First-principles data

With SevenNet-0 (machine-learned potential), we obtain for O5 Sb2 Zr1 [No. 36] (remark: without LO-TO splitting) a top zone-centre optical mode of 737 cm⁻¹.
With PBEsol, we obtain for Ga2 Pt1 Rh1 Ti2 [No. 187] ((0001) biaxial strain, ε = +2.4%) (remark: without LO-TO splitting) a top zone-centre optical mode of 303 cm⁻¹.
Calculations on In3AlPSb3 [R3m] (on the lattice of Ga3AlPSb3) with PBEsol (remark: without LO-TO splitting) yield a top zone-centre optical mode of 472 cm⁻¹.
Calculations on Ag2 Pt1 Zr1 [No. 63] with MACE-MPA-0 (machine-learned potential) (remark: without LO-TO splitting) yield a top zone-centre optical mode of 174 cm⁻¹.
With PBEsol, we obtain for CaLaZn4 [Imm2] (remark: without LO-TO splitting) a top zone-centre optical mode of 185 cm⁻¹.
With PET-OMAD-S (machine-learned potential), we obtain for Al6 Cu1 Ru1 [No. 65] (remark: without LO-TO splitting) a top zone-centre optical mode of 374 cm⁻¹.
Calculations on S1 Sb2 Se1 Te1 [No. 11] ((010) biaxial strain, ε = +3%) with rVV10 (remark: without LO-TO splitting) yield a top zone-centre optical mode of 245 cm⁻¹.
With r²SCAN, we obtain for Cu1 La2 Li1 O2 S2 [No. 115] (remark: without LO-TO splitting) a top zone-centre optical mode of 486 cm⁻¹.
With PBEsol, we obtain for Sc3SbS3 [Cm] (remark: without LO-TO splitting) a top zone-centre optical mode of 399 cm⁻¹.
Calculations on Al2 C4 Mo3 V3 [No. 156] with PET-MAD-S 1.6 (machine-learned potential) (remark: without LO-TO splitting) yield a top zone-centre optical mode of 669 cm⁻¹.
With rVV10, we obtain for tetradymite Bi$_2$Te$_2$S (+3.6% shear deformation between [11-20] and [0001]) (remark: without LO-TO splitting) a top zone-centre optical mode of 185 cm⁻¹.
Calculations on Al1 Cr1 S3 [No. 36] (in the unit cell of CrAlSe$_3$) with r2SCAN+rVV10 (remark: without LO-TO splitting) yield a top zone-centre optical mode of 450 cm⁻¹.
Calculations on GaAl3PAs3 [Cm] (on the lattice of GaAl3PSb3) with PBEsol (remark: without LO-TO splitting) yield a top zone-centre optical mode of 326 cm⁻¹.
Calculations on Al4 Hf1 Sc1 [No. 216] with PET-OMat-S (machine-learned potential) (remark: without LO-TO splitting) yield a top zone-centre optical mode of 483 cm⁻¹.
With PET-OMat-S (machine-learned potential), we obtain for Cu2 S3 Si1 [No. 44] (remark: without LO-TO splitting) a top zone-centre optical mode of 534 cm⁻¹.
With MACE-MPA-0 (machine-learned potential), we obtain for Mg2 Sn1 Ti1 [No. 123] (remark: without LO-TO splitting) a top zone-centre optical mode of 257 cm⁻¹.